Simulation summary

We ran r2SCAN on wurtzite AlN with In on 4.17% of the cation sites and Gd on 4.17% of the cation sites (stress-free, one quasi-random Al44In2Gd2N48 cell) (remark: the same calculation in HSE06 missed its lab check; 4f levels left out) and found that its calculated band gap (counting any defect levels) is 4.05 eV.
When an O atom (bonded to 1 In, 1 Ga and 2 Zn at 1.88 to 2.14 Å) in amorphous In-Ga-Zn-O (In:Ga:Zn = 1:4:1) (quenched sample no. 1, free of defects) is calculated with HSE06 on r2SCAN geometries (remark: such values missed their lab check; a learned potential made the glass), the ¹⁷O quadrupolar coupling constant C_Q is -1.18 MHz.
When the gas-phase reaction TaEt5 → TaHEt4 + C2H4 is calculated with transition-state theory on PBE0-D3(BJ)//ωB97M-V (remark: not checked against measurements; the saddle lies below the separated products), the log10 of the high-pressure-limit unimolecular rate constant k∞ in s⁻¹ at 200 °C is 1.3, the log10 of the high-pressure-limit unimolecular rate constant k∞ in s⁻¹ at 300 °C is 3.3 and the log10 of the high-pressure-limit unimolecular rate constant k∞ in s⁻¹ at 400 °C is 4.7.
When (La, Li) co-doped rutile TiO$_2$ (1 Ti-site La and 1 interstitial Li in 8 f.u.) (lowest-energy config. found, stress = 0, SG P1, ideal rutile axes, a ≤ b) is calculated with r2SCAN+rVV10 (remark: this method missed its lab check; the rutile cell is partly reconstructed; the cell is polar, so this may be a frozen ferroelectric's response; undoped rutile TiO2 comes out much too soft), the soft-mode frequency ω$_s$ in the a direction is 228 cm^-1, the b-axis soft-mode frequency is 239 cm^-1, the soft TO mode frequency for E ∥ c is 115 cm^-1, the soft-mode dielectric strength normalised to the sum over all polar phonons (E ∥ a) is 0.13, the relative weight of the soft mode in the phonon part of the permittivity (E ∥ b) is 0.13 and the c-axis soft-mode contribution normalized to the c-axis ionic dielectric constant is 0.18.
We ran r2SCAN on substitutional Al on the Ni site at the NiAl(110)/Ru(0001) coincidence interface (one antisite atom per 0.93 nm², matched at 8:15 surface cells, rotated by 30°, Ru strained by -0.2% and -2.2%) (remark: this method missed its lab check; an idealized interface, with no sites tried inside the Ru; the conductor would break within itself first) and found that its antisite-induced change in work of separation (Rice–Wang, per atom, antisite on the Ru fracture surface, negative if embrittling) is 0.46 eV and its change in the work of separation per area (antisite atom on the Ru fracture surface) is 0.08 J/m².
When a vacuum-separated HfO$_2$ (101) slab containing 8 cation planes and constructed from the non-centrosymmetric orthorhombic structure (space group Pca2_1) (biaxially strained by -3%, positive and negative faces capped with OH⁻ and H⁺ respectively, 1 of each per 34 Å² cell, polar axis [001]) is calculated with LDA on r2SCAN+rVV10 geometries (remark: not checked against measurements; rough, as the bare film leaves this phase), the reaction energy ΔE per +/− charge pair deposited on the surfaces of the adsorbate-free slab, with H$_2$O as reactant (negative if downhill) is -3.941 eV.
We ran TASK on r2SCAN geometries on Bi-doped Ge (Fd-3m, 8.1×10²⁰ cm⁻³, 1.85 at.% substitutional Bi) (neutral dopants arranged periodically, fixed undoped r2SCAN cell, without spin-orbit interaction, E$_c$ evaluated at L) (remark: the same calculation in HSE06 missed its lab check; the band edge that is followed isn't the host's outermost in this method) and found that its calculated doping-induced band gap change between the host-like band edges is -0.065 eV.
When a Zn atom (bonded to 4 O; 4.00 Å from the defect) at an O vacancy (charge +2; the missing O was bonded to 1 In, 1 Ga and 2 Zn; nearest metals Zn at 1.9 Å, Ga at 2.1 Å, Zn at 2.5 Å, In at 3.0 Å and Ga at 3.1 Å) in amorphous InGaZnO$_4$ is calculated with r2SCAN (remark: such values missed their lab check; a learned potential made the glass), the QCC C_Q for Zn-67 is 13.3 MHz and the asymmetry parameter η of the electric field gradient tensor is 0.88.
When a van der Waals stack of 5 MoS$_2$ monolayers arranged as AbA CaC AbA CaC AbA (sites labeled bottom to top, uppercase for anions and lowercase for cations) is calculated with LDA (remark: not checked against measurements), the interlayer distance between the facing atomic planes of layers 1 and 2 from the bottom is 2.892 Å, the interlayer distance between the facing atomic planes of layers 2 and 3 from the bottom is 2.900 Å, the interlayer distance between the facing atomic planes of layers 3 and 4 from the bottom is 2.900 Å and the interlayer distance between the facing atomic planes of layers 4 and 5 from the bottom is 2.892 Å.
When the ligand transfer F* + Ga(CH3)3 → CH3* + GaF(CH3)2, which hands CH3 to a top Al atom (originally bonded to 3 O and 3 F) on F-terminated α-Al$_2$O$_3$(0001) (15.3 F/nm²) (1.37 nm² supercell) is calculated with transition-state theory on HSE06-D3(BJ)//r2SCAN+rVV10 (remark: r2SCAN+rVV10 missed its lab check on barriers; the products lie above the transition state), the log10(k/s⁻¹) from the adsorbed state at 150 °C is -8.3, the log10(k/s⁻¹) from the adsorbed state at 250 °C is -4.3 and the log10(k/s⁻¹) from the adsorbed state at 350 °C is -1.6.
When C in an interstitial position (C$_{i}$) in beta-Si$_3$N$_4$ (P6$_3$/m) (charge +1, spin 1/2, about C1 symmetry, nucleus: Si with 4 N at 1.71 to 1.91 Å, 2.76 Å from the atom with the most spin) is calculated with HSE06, the Voronoi spin population of the atom is 0.022 electrons, the s-projected spin magnetization within the atom's PAW sphere is 0.006 electrons, the local p-channel spin population (PAW-sphere projection) is 0.010 electrons and the integrated d spin density inside the atomic PAW sphere is 0.002 electrons.
When a free-standing (111) slab, 0.62 nm thick, of NiSi$_2$ (Fm-3m) (slab of 6 atomic layers cleaved to leave Si 0.78 Å above the underlying Ni plane on each face, upper face carrying an ordered array of 8 H adatoms per nm²) is calculated with PBEsol on rescaled r2SCAN geometries, the largest local magnetic moment on any atom is 0.07 μB, the lowest site magnetic moment (largest moment taken as positive) is 0.00 μB and the net total of the atom-resolved magnetic moments (7-atom cell) is 0.15 μB.
We ran PBEsol on HSE06 geometries on the N–H complex (N$_{O}$–H$_{i}$) in hafnon (HfSiO$_4$) (charge state +1, total spin 1/2, approximate point group C1) (remark: this charge is never the stable one) and found that its total net spin on hydrogen atoms is 0.03 electrons, its total net spin on hafnium atoms is 0.01 electrons, its total net spin on nitrogen atoms is 0.61 electrons, its total net spin on oxygen atoms is 0.35 electrons and its total net spin on silicon atoms is 0.00 electrons.
When cyclo[C(C(CH$_2$)$_2$)CH(O)CHC(CH)CHCH] adsorbate on the (0001) surface of ruthenium is calculated with rev-vdW-DF2, the d(C_ads–Ru_surf), shortest is 2.00 Å, the d(O_ads–Ru_surf), shortest is 1.98 Å, the longest intra-adsorbate C-C bond length is 1.54 Å and the C–O bond length in the adsorbate is 1.42 Å.
We ran harmonic transition-state theory on rev-vdW-DF2 on the reaction chain-C6* → CCCC* + C2* on Al/Rh-terminated RhAl(110) (chain-C6: a chain of bare carbon atoms) (remark: this method missed its lab check on barriers) and found that its log10 k$_f$(200 °C) in s⁻¹ is -6.1, its log10 k$_f$(300 °C) in s⁻¹ is -2.9, its log10 k$_f$(400 °C) in s⁻¹ is -0.6 and its log10 of the backward rate constant in site⁻¹ s⁻¹ at 300 °C and unit coverages is 0.4.
When the reaction Y-O + H2O → Y-OH + H-O of one molecule with one Y-O bond in a-Y$_2$Si$_2$O$_7$ (at one 2.26 Å bond picked for a low product, with the attacked Y bonded to 8 O, and the leaving O to 1 Si and 2 Y at angles of 98° and 141° to the bond) is calculated with r2SCAN+rVV10 (remark: this method missed its lab check on reaction energies; a learned potential made the glass; other bonds change too; the search is unsure in glasses with a metal; the attacked bond doesn't fully break), the Δ$_r$E relative to the infinitely separated molecule and glass, negative if exoergic is -1.73 eV.